Calculated properties

Within EAM (force field), Co2FeAl [Cmmm, orthorhombic] is found to have an energy per atom referenced to the Cmmm-ordered phase with 50% unlike pairs of 12.88 meV/atom.